LiBa2CuP2 (P-6m2), (11-20) surface, 10.7 Å film by HSE06 → mean nearest-neighbour distance 2.618 angstrom, film thickness t from the outermost nuclear positions 8.958 angstrom, smallest interatomic separation 2.273 angstrom
ZrCd3 (Pm-3m), (111) surface, 7.5 Å film by GGA-PBEsol → D(E) averaged from about 0.2 eV below to about 0.2 eV above EF 0.988 states/eV per atom
Zr3TiMoC5 (Cm), neutral vacant carbon site (Va(C)) (site 5 of 5), 30 atoms per supercell, pure elements as reference by r2SCAN+D3(BJ)-ATM → E_f -0.5 eV
YbBi2O4I (P4/mmm) by LAK → D(E) averaged from about 0.4 eV below to about 0.4 eV above EF 0.554 states/eV per atom
Zr3TaC2N2 (R-3m), neutral nitrogen-on-carbon antisite defect (N(C)), 32 atoms per supercell, pure elements as reference by r²SCAN → E_f -1.2 eV
ordered Hf0.5Ti0.5SeTe (P3m1), arsenic-for-tellurium substitution (As(Te)) (site 1 of 4), 1/12 substitution by optB88-vdW (remark: doubtful: it includes the strain energy of another functional's geometry) → energy of substitution 0.6 eV
Zr4WGe3 (I4/mcm) by r2SCAN+rVV10 → average volume per atom 18 Å^3/atom
B2 TiRu (Pm-3m), aluminum-for-ruthenium substitution (Al(Ru)), 1/16 substitution by r²SCAN → D(E) averaged from about 0.4 eV below to about 0.4 eV above EF 0.307 states/eV per atom